DFT results

crystal, space group, method, "E_onset (direct absorption, α = 1/μm) [eV]", calculated energy difference ΔE (absorption onset minus band gap) [eV], "E_onset (direct absorption, α = 10/μm) [eV]", α_direct at λ = 589 nm [per μm], ideal solar cell efficiency for a 0.5 μm thick absorber with direct absorption only [%]
C2H7NS, Cc, r2SCAN+rVV10 shifted to the HSE06 gap, 5.17, 0.31, 5.75, 0.00, 0.0
NaB3O5 (sodium triborate), Pna21, r2SCAN shifted to the HSE06 gap, 8.57, 0.60, 9.06, 0.00, 0.0
BeGdRbS3, Cmcm, r2SCAN+rVV10 shifted to the HSE06 gap, 3.66, 0.14, 4.05, 0.00, 0.7
Au2Cs3Br, Immm, r2SCAN shifted to the HSE06 gap, 3.23, 0.13, 3.43, 0.00, 2.5
C16H16BrNO2, P-1, r2SCAN+rVV10 shifted to the HSE06 gap, 4.32, 0.16, 4.42, 0.00, 0.0
BaRe2O8 (barium perrhenate), P-3m1, r2SCAN+rVV10 shifted to the HSE06 gap, 5.48, 0.01, 5.65, 0.00, 0.0
PaPb2K3O6, P-3m1, r2SCAN shifted to the HSE06 gap, 4.02, 0.27, 4.03, 0.00, 0.0
RhBiF6, R-3, r2SCAN shifted to the HSE06 gap, 4.10, 0.41, 4.25, 0.00, 0.0
K3LaAc2S6, C2/m, r2SCAN+rVV10 shifted to the HSE06 gap, 3.82, 0.16, 3.95, 0.00, 0.2
KMnPO4·H2O, Pmn21, r2SCAN+U shifted to the HSE06 gap, 6.21, 1.11, 7.47, 0.00, 0.0
SrSnP2O8, C2/c, r2SCAN shifted to the HSE06 gap, 6.59, 0.76, 7.13, 0.00, 0.0
VO2F (vanadium dioxyfluoride), P1, r2SCAN shifted to the HSE06 gap, 3.16, 0.20, 3.70, 0.00, 3.4